Calculated properties

crystal & space group & functional & calculated electronic band gap [eV] \\
\hline
tetragonal AlBN$_2$ & P$\bar{4}$m2 & DD-RSH-CAM & 4.82 \\